| Crystal | System | Method | Remark | log10(kf/s⁻¹) at 200 °C | log10(kf/s⁻¹) at 300 °C | log10(kf/s⁻¹) at 400 °C |
|---|---|---|---|---|---|---|
| H elimination from adsorbed Si3H8 to adsorbed SiH3SiHSiH3 on Si-terminated IrSi(011) (lattice axes b < a < c) carrying 8.9 Cl/nm² | periodic surface cell of 1.57 square nanometres | harmonic transition-state theory on RPBE//rev-vdW-DF2 | the reactant is unbound in this method, so this means little | -10.9 | -7.3 | -4.8 |
| reaction MoH2Cp2* → MoHCp2* + H* on Mo(321) precovered with 10.8 O per nm² | periodic surface cell of 1.67 square nanometres | harmonic transition-state theory on r2SCAN+rVV10//rev-vdW-DF2 | the same calculation in rev-vdW-DF2 missed its lab check on clean surfaces' barriers; an adsorbate's ring lies on the surface, and has nearly left its metal; an adsorbed state may be short-lived; it may split as it lands; no saddle, as the path falls straight to the products; may be too fast, as any rise to the separated fragments isn't counted | 13.0 | 13.1 | 13.1 |